| Compound | Symmetry | Functional | Remark | Energy of mixing from TiS2 and ZrS2 in the Fd-3m structure [meV/atom] |
|---|---|---|---|---|
| S8Ti3Zr | R-3m | SCAN | doubtful: it includes the strain energy of another functional's geometry | 10.03 |